Crystal  System  Method  Remark  Net s spin on the atom (in its PAW sphere) [electrons]  Net p spin on the atom (in its PAW sphere) [electrons]  Net d spin on the atom (in its PAW sphere) [electrons]
a-InGaZnO4 (cooling rate 270 K/ps)  In atom (neighbours O at 2.05, 2.08, 2.10 and 2.24 Å; nearest metal Ga at 2.94 Å; 2.4 Å from the defect) at an O vacancy (charge +1; the missing O was bonded to 2 In and 1 Ga; nearest metals In at 1.1 Å, In at 2.4 Å, Ga at 2.9 Å, Ga at 3.3 Å and Zn at 3.7 Å)  HSE06 on r2SCAN geometries  a learned potential made the glass; the structure isn't a minimum in HSE06; this form is never the stable one in HSE06  0.043  0.042  0.011